{"compound": "Mg₂GeSnN₄", "space_group": "Pc, No. 7", "system": "+2% (001) biaxial strain, out-of-plane dimension fixed", "method": "PBE+D3(BJ)", "hole effective mass mh* harmonically averaged over directions [mₑ]": 0.517, "E_strain [meV per atom]": 9.782, "mean in-plane stress (negative in compression) [GPa]": 5.976}
{"compound": "anatase-type SnO₂", "system": "at the lattice parameters of ZrO₂", "method": "vdW-DF2", "remark": "doubtful: the gap is so narrow that the bands may be inverted", "hole effective mass mh* harmonically averaged over directions [mₑ]": 5.115}
{"compound": "Ga₄Te₃S", "space_group": "P3m1, No. 156", "method": "MS2", "hole effective mass mh* harmonically averaged over directions [mₑ]": 0.327}
{"compound": "HfTiS₄", "space_group": "P3̄m1, No. 164", "method": "optB88-vdW", "hole effective mass mh* harmonically averaged over directions [mₑ]": 0.645}
{"compound": "BaSr₂Sn₃O₉", "space_group": "P3̄m1, No. 164", "method": "PBE", "remark": "doubtful", "hole effective mass mh* harmonically averaged over directions [mₑ]": 1.035}
{"compound": "CsLiCdF₄", "space_group": "P4/mmm, No. 123", "method": "r2SCAN+rVV10", "hole effective mass mh* harmonically averaged over directions [mₑ]": 1.436}
{"compound": "Sr2HfPbO6", "space_group": "I4/m", "method": "r2SCAN", "remark": "doubtful", "hole effective mass mh* harmonically averaged over directions [mₑ]": 2.574}
{"compound": "Cd₆S₂SeTe₃", "space_group": "Cm, No. 8", "system": "+2% (001) biaxial strain", "method": "LDA", "hole effective mass mh* harmonically averaged over directions [mₑ]": 0.167, "E_strain [meV per atom]": 4.232, "mean in-plane stress (negative in compression) [GPa]": 1.233}
{"compound": "ScBiSb₂Te₆", "system": "2D sheet", "method": "r2SCAN", "hole effective mass mh* harmonically averaged over directions [mₑ]": 0.775}
{"compound": "Zr₃Ge₃N₈", "space_group": "R3, No. 146", "method": "r2SCAN", "remark": "doubtful", "hole effective mass mh* harmonically averaged over directions [mₑ]": 2.124}
{"compound": "SrPbZr₂O₆", "space_group": "Pmm2, No. 25", "method": "PBEsol", "remark": "doubtful", "hole effective mass mh* harmonically averaged over directions [mₑ]": 1.832}
{"compound": "Ca₃AsPO₈", "space_group": "R3m, No. 160", "system": "+3% axial strain along [112̄0] at fixed cross-section", "method": "PBEsol", "remark": "doubtful", "hole effective mass mh* harmonically averaged over directions [mₑ]": 2.950}
{"compound": "chalcopyrite-type NaPN₂", "system": "-0.8% (001) biaxial strain", "method": "GLLB-SC", "remark": "doubtful", "hole effective mass mh* harmonically averaged over directions [mₑ]": 1.673}
{"compound": "TiZrS4", "space_group": "P3m1", "system": "+0.75% uniaxial strain along [11-20]", "method": "PBE+D3(BJ)", "remark": "doubtful: the gap is so narrow that the bands may be inverted", "hole effective mass mh* harmonically averaged over directions [mₑ]": 0.572}
{"compound": "GaAlP2", "space_group": "Cm", "method": "vdW-DF-cx", "hole effective mass mh* harmonically averaged over directions [mₑ]": 0.338}
{"compound": "CaSrSn₂O₆", "space_group": "P4/mmm, No. 123", "system": "at 3 GPa", "method": "TPSS", "remark": "doubtful", "hole effective mass mh* harmonically averaged over directions [mₑ]": 0.993}
{"compound": "orthorhombic tridymite (SiO₂)", "space_group": "C222₁, No. 20", "method": "PBE", "remark": "doubtful", "hole effective mass mh* harmonically averaged over directions [mₑ]": 2.442}
{"compound": "Pb₂ZrTiO₆", "space_group": "Pmm2, No. 25", "method": "LAK", "remark": "doubtful", "hole effective mass mh* harmonically averaged over directions [mₑ]": 0.609}
{"compound": "Hf2SnSiO8", "space_group": "Cmm2", "system": "-1.5% biaxial strain in the (010) plane", "method": "PBE", "hole effective mass mh* harmonically averaged over directions [mₑ]": 2.048, "mean in-plane stress (negative in compression) [GPa]": -8.382}
{"compound": "SnSi₅C₆", "space_group": "P3m1, No. 156", "system": "at 6 GPa", "method": "GFN1-xTB (tight binding)", "hole effective mass mh* harmonically averaged over directions [mₑ]": 1.238}
{"compound": "YInAlGaO6", "space_group": "R3", "system": "+0.5% biaxial strain in the (0001) plane", "method": "r2SCAN+D3(BJ)-ATM", "hole effective mass mh* harmonically averaged over directions [mₑ]": 2.232}
{"compound": "GeSi₅N₈", "space_group": "I4̄, No. 82", "system": "-1.5% (001) biaxial strain", "method": "PBE", "remark": "doubtful", "hole effective mass mh* harmonically averaged over directions [mₑ]": 1.323, "E_strain [meV per atom]": 4.926}
{"compound": "LiBSiS₄", "space_group": "I4̄, No. 82", "method": "LDA", "hole effective mass mh* harmonically averaged over directions [mₑ]": 0.596}
{"compound": "ferroelectric LiTaO₃", "space_group": "R3c, No. 161", "system": "-0.75% axial strain in the [112̄0] direction", "method": "PBE", "hole effective mass mh* harmonically averaged over directions [mₑ]": 2.066, "E_strain [meV per atom]": 0.365, "tension-positive uniaxial stress [GPa]": -1.455}